compound, symmetry, expt., theory, result
CoBO3, "C2/c, monoclinic", -, DFT (r2SCAN), computed E_gap 1.43 eV
YInN2, "R-3m, rhombohedral", -, hybrid DFT (HSE06), computed E_gap 2.69 eV
SrTeO3, R3m, SrTeO3 (phase not stated): density = 4.82 g/cm³, DFT (r2SCAN), calculated density 4.77 g/cm3; energy above the lowest-energy combination of other phases 201 meV per atom; E_coh 4.42 eV/atom
Zr3FeAl3Si2, P-62m, -, DFT (r2SCAN), mean atomic volume 16.5 A^3/atom
Na3PO4, "P-421c, tetragonal", -, hybrid DFT (HSE06), computed E_gap 6.14 eV
KSbO3, I4132, -, hybrid DFT (HSE06), computed direct gap Eg^dir 4.52 eV
TaBeGe, "P63/mmc, hexagonal", -, DFT (r2SCAN), ΔHf -0.06 eV/atom
NaBe2(BO3)F2, "R32, rhombohedral", -, hybrid DFT (HSE06), net spin moment 0.00 μB/atom